Computed values

Q: What does LDA give for AgAl [No. 156]?
A: The electronic density of states near the Fermi level (within about 0.4 eV) is 0.280 states/eV per atom.

Task: estimate the r²SCAN result for C substituting for B in Fe5B2Si [I4/mcm] (1 in 8).
Answer: electronic density of states near the Fermi level (within about 0.4 eV) 0.531 states/eV per atom, near-E$_{F}$ spin polarization -42.44 %, net magnetic moment of the simulation cell (spin only) 45.2 Bohr magnetons and largest single-site spin moment (m$_{max}$) 2.635 Bohr magnetons